With the study of adsorption in the RPA (on RPBE's orbitals and structures), we obtain for the (111) face of Pd7Ag (space group Fm-3m) an energy of CO on one atom less that at its best other site, in the RPA of 0.45 eV and an energy of H on one atom less that at its best other site, in the RPA of 0.66 eV.
With the study of adsorption in the RPA (on RPBE's orbitals and structures), we obtain for the (101) face of Pt6GaGe (space group I-42m) an energy of CO on one atom less that at its best other site, in the RPA of -0.25 eV.
With the study of adsorption in the RPA (on RPBE's orbitals and structures), we obtain for the (010) surface of Pd2Sb (space group Cmc21) an energy of CO on one atom less that at its best other site, in the RPA of 0.04 eV.
With the study of adsorption in the RPA (on RPBE's orbitals and structures), we obtain for the (001) surface of YZrSb (space group I4/mmm) an energy of CO on one atom less that at its best other site, in the RPA of 0.30 eV.
With the study of adsorption in the RPA (on RPBE's orbitals and structures), we obtain for the (100) face of Pd4CuAl (space group C2/m) an energy of CO on one atom less that at its best other site, in the RPA of 0.09 eV.
Calculations on the (110) surface of PdPb2 (space group I4/mcm) with the study of adsorption in the RPA (on RPBE's orbitals and structures) yield an energy of CO on one atom less that at its best other site, in the RPA of -0.16 eV and an energy of H on one atom less that at its best other site, in the RPA of 0.23 eV.
With the study of adsorption in the RPA (on RPBE's orbitals and structures), we obtain for the (0001) face of Re3Ni (space group P6_3/mmc) an energy of CO on one atom less that at its best other site, in the RPA of -0.33 eV.
With the study of adsorption in the RPA (on RPBE's orbitals and structures), we obtain for the (001) face of Rh2Pt (space group Pnma) an energy of CO on one atom less that at its best other site, in the RPA of -0.26 eV.
Calculations on the (001) surface of CaCo2Si3 (space group I4/mmm) (sites: 2) with the study of adsorption in the RPA (on RPBE's orbitals and structures) yield an energy of CO on one atom less that at its best other site, in the RPA of 0.10 eV.
Calculations on the (0001) face of Re2N (space group P6_3/mmc) with the study of adsorption in the RPA (on RPBE's orbitals and structures) yield an energy of CO on one atom less that at its best other site, in the RPA of -0.45 eV.
Calculations on the (100) face of ZrRu3B (space group Pm-3m) with the study of adsorption in the RPA (on RPBE's orbitals and structures) yield an energy of CO on one atom less that at its best other site, in the RPA of 0.27 eV.
With the study of adsorption in the RPA (on RPBE's orbitals and structures), we obtain for the (111) surface of Zr2Ir6B (space group Fm-3m) (sites: 2) an energy of CO on one atom less that at its best other site, in the RPA of -0.19 eV.
Calculations on the (001) face of AgAu5Al (space group P4/mmm) with the study of adsorption in the RPA (on RPBE's orbitals and structures) yield an energy of CO on one atom less that at its best other site, in the RPA of -0.30 eV.
With the study of adsorption in the RPA (on RPBE's orbitals and structures), we obtain for the (001) face of Ru2Be2Ga (space group I4/mmm) (sites: 2) an energy of CO on one atom less that at its best other site, in the RPA of -0.38 eV.
Calculations on the (112) surface of YPt2Al2 (space group I4/mmm) with the study of adsorption in the RPA (on RPBE's orbitals and structures) yield an energy of CO on one atom less that at its best other site, in the RPA of -0.09 eV.
Calculations on the (111) face of HfMoZn4 (space group F-43m) with the study of adsorption in the RPA (on RPBE's orbitals and structures) yield an energy of CO on one atom less that at its best other site, in the RPA of 0.50 eV.